HSE06-D3(BJ) run on alpha-cristobalite SiO2 (101) surface carrying 4.9 × 10¹⁴ single silanols/cm², band of the Si-O stretch of OH bonded to Hf and Si (one mode per cell) at the reacting site after the step O-HfBr3* + NH3 → O-HfBr2(NH2)* + HBr (earlier: HfBr4 binds at O-H and loses Br as HBr), 1.6 nm² cell (remark: the product may have lower forms) finished: average length of the bonds undergoing the stretching vibration = 1.669 Å
one-shot HSE06 on r2SCAN+rVV10 orbitals and geometries run on antipolar o-HfO2 (210) film (Pbca, freestanding, 8 cation layers thick), indexed on a 10.0 × 5.2 × 5.0 Å cell, with 3 H2O taken up on each face per 73 Å² cell (remark: the same calculation in r2SCAN+rVV10 missed its lab check) finished: surface formation energy (mean of both faces, relative to the crystal and free H2O at 0 K) = 0.5 J/m2, ΔE per adsorbed H2O with respect to the clean film (negative when adsorption is favored) = -1.792 eV
rev-vdW-DF2//r2SCAN+rVV10 run on initially unpassivated TiN(100) with iodine adsorbed to an areal density of 2.8 atoms/nm², 0.71 nm² cell finished: surface work function = 5.51 eV, ΔΦ relative to the unmodified surface = 2.32 eV
DFT-r2SCAN run on amorphous oxide with a metal composition of In:Ga:Zn = 1:4:1, Ga atom (bonded to 4 O; 2.98 Å from the defect) at interstitial H (charge -1; as H on metal; nearest metals In at 1.9 Å, In at 2.1 Å, Ga at 2.8 Å, In at 3.0 Å and Ga at 3.0 Å) (remark: such values missed their lab check; a learned potential made the glass; usually not the lowest form at this charge) finished: C_Q(⁷¹Ga) = 14.2 MHz, quadrupolar asymmetry parameter ηQ = 0.69
transition-state theory on r2SCAN+rVV10 run on a single Ta adatom at a B step (with a triangular microfacet) of Re(0001) (remark: this method missed its lab check on barriers; the prefactor is assumed, and may be tenfold off) finished: step-down rate per path via exchange with a step-edge atom at 25 °C = 0.00022 s⁻¹, step-down rate per path via exchange with a step-edge atom at 100 °C = 0.35 s⁻¹, step-down rate per path via exchange with a step-edge atom at 250 °C = 1500 s⁻¹, step-down rate per path via exchange with a step-edge atom at 400 °C = 160000 s⁻¹
HSE06 on r2SCAN geometries run on amorphous ternary oxide containing gallium and zinc in a mole ratio of 5 to 1, O atom (of a hydroxyl; neighbours Ga at 1.87 Å (which has 5 O), Ga at 1.94 Å (5 O); H at 0.994 Å; 0.99 Å from the defect) at interstitial H (charge +1; as a hydroxyl; nearest metals Ga at 2.4 Å, Ga at 2.4 Å, Ga at 2.6 Å, Zn at 2.7 Å and Zn at 3.1 Å) (remark: such values missed their lab check; a learned potential made the glass) finished: ¹⁷O NMR quadrupolar coupling parameter C_Q = 6.99 MHz, quadrupolar asymmetry parameter ηQ = 0.40
DFT-r2SCAN run on O vacancy with added 2 H near the interface of SiO2 on the polar faces of 4H-SiC, 5.0 Å into the amorphous SiO2 from interface 1, the Si face, (0001), of 4H-SiC against SiO2 (remark: one site in one model; shallow levels aren't counted) finished: equilibrium defect charge for any Fermi-level position in the band gap of 4H-SiC = 0.00 e
harmonic transition-state theory on RPBE//rev-vdW-DF2 run on reaction Zr(cyclo[C(CH3)CHCCHCH])* → Zr* + cyclo[C(CH3)CHCCHCH]* on Al-terminated D023-ZrAl3(110) finished: log10 kf(200 °C) in s⁻¹ = -11.3, log10 kf(300 °C) in s⁻¹ = -7.0, log10 kf(400 °C) in s⁻¹ = -4.0, log₁₀(k_−1/s⁻¹), reverse step, per site with θ = 1 for each reacting adsorbate, T = 300 °C = 5.8
HSE06 + one-dimensional multiphonon theory run on 4H-SiC in P63mc, Ge on Si's site next to a vacancy of C, on the hexagonal site of Si and the quasi-cubic site of C, net spin 0 μB at charge 0 and 1 μB at charge -1, in a metastable form at charge -1 (remark: such values missed their lab check badly, and real capture can be far faster) finished: electron-capture cross section of the 0 charge state at 300 K, direct multiphonon process = 3.1e-16 cm², electron-capture cross section of the 0 charge state at 150 K, direct multiphonon process = 5e-16 cm², electron-capture cross section of the 0 charge state at 450 K, direct multiphonon process = 2.2e-16 cm², direct multiphonon electron capture coefficient at 300 K for the defect in charge state 0 = 6e-09 cm³/s, activation energy of the electron capture cross-section near 300 K, charge state 0 = -0.02 eV
binary-encounter-Bethe (BEB) theory on G0W0 levels//ωB97X-D3(BJ) run on gaseous InMe2(NiPr2), name: (diisopropylamido)dimethylindium (remark: not checked against measurements) finished: electron impact energy at maximum σ_ion = 72 eV
ωB97M-V//ωB97X-D3(BJ) run on the gas-phase dissociation ZrCp(NMe2)⁺ (rearranged) → ZrCp + NMe2⁺ (rearranged) (remark: not checked against measurements; a ground state's spin is unsure) finished: ΔE_diss(0 K) = 4.40 eV
LAK on r2SCAN geometries run on amorphous-phase In2O3, O atom (bonded to 4 In; 3.71 Å from the defect) at interstitial H (charge -1; as a hydroxyl; nearest metals In at 2.6 Å, In at 2.7 Å, In at 2.7 Å, In at 2.9 Å and In at 2.9 Å) (remark: such values missed their lab check; a learned potential made the glass; metals trap two of the electrons, and in HSE06 such forms are almost never as stable as charge +1; includes a lasting rearrangement of the glass) finished: ¹⁷O NMR quadrupolar coupling parameter C_Q = -1.31 MHz
PBEsol on HSE06 geometries run on wurtzite aluminium nitride in P6_3mc, hexagonal, defect pair of a Zn atom occupying an Al lattice site and an Y atom occupying an Al lattice site, charge 0, spin 1/2, about Cs symmetry, nucleus: N with 4 Al at 1.85 to 1.91 Å, 2.85 Å from the atom with the most spin, mean of 2 alike finished: isotropic part of the nitrogen-14 hyperfine tensor = 0.32 MHz, dipolar hyperfine coupling T of ¹⁴N (A∥ = A_iso + 2T) = 1.43 MHz, ¹⁴N NQCC = -0.37 MHz, N↑ − N↓ in the atom's Voronoi cell = 0.025 electrons
DFT-r2SCAN run on sinoite (disilicon dinitride oxide), Ti atom occupying a Si lattice site, net spin 0 μB at charge 0 and 1 μB at charge -1 (remark: such values missed their lab check) finished: spectral width of the emission at T = 0 K (e⁻ capture, initial q = 0) = 0.57 eV, full width at half maximum of the emission band at 0 K for hole capture at charge -1 = 0.58 eV
DD-PBE0 on HSE06 geometries run on cubic yttrium(III) oxide, defect pair of a Ge atom occupying an Y lattice site and a Ge atom occupying an Y lattice site, charge -1, spin 1/2, on the Y site with 6 O at a mean 2.28 Å and the Y site with 6 O at a mean 2.28 Å, about C1 symmetry, nucleus: Ge with 3 O at 1.92 to 2.03 Å, part of the defect, 3.73 Å from the atom with the most spin (remark: this charge is never the stable one; the isotropic part lacks core polarization) finished: isotropic ⁷³Ge hyperfine constant = -0.71 MHz, ⁷³Ge dipolar hyperfine constant T (A∥ = a_iso + 2T) = -0.10 MHz
DFT-HSE06 run on monoclinic gallia, defect pair of H in an interstitial position and a Li atom occupying a Ga lattice site, charge +1, spin 1, on the Ga site with 4 O at a mean 1.84 Å, about Cs symmetry, nucleus: O with 1 Li at 1.88 Å and 2 Ga at 1.89 to 2.00 Å, with the most spin, mean of 2 alike finished: smallest-magnitude principal value of the ¹⁷O hyperfine tensor = 29.6 MHz, intermediate-magnitude principal value of the ¹⁷O hyperfine tensor = 30.8 MHz, oxygen-17 hyperfine interaction tensor eigenvalue farthest from zero = -154 MHz, core-polarization contribution to the ¹⁷O isotropic hyperfine coupling constant = 52.4 MHz